DFT results

At the r²SCAN on HSE06 geometries level, the N_{O}-Cu_{i} associate in alpha-quartz silicon dioxide (charge +1, spin 1/2, about C1 symmetry, nucleus: Cu with 1 N at 1.82 Å and 3 O at 1.93 to 2.31 Å, part of the defect and with the most spin) (remark: transition-metal guests' couplings missed their lab check; the orbital term is left out, and may be large) shows an axial hyperfine parameter b of copper-63 (A∥ = a_iso + 2b) of 218 MHz. According to PBEsol on HSE06 geometries, the Cu_{Zn}-F_{O} associate in wurtzite zinc(II) oxide (P63mc) (charge +1, spin 1/2, about Cs symmetry, nucleus: Cu with 3 O at 1.87 to 1.90 Å, part of the defect and with the most spin) (remark: transition-metal guests' couplings missed their lab check; the orbital term is left out, and may be large) has an axial hyperfine parameter b of copper-63 (A∥ = a_iso + 2b) of -200 MHz.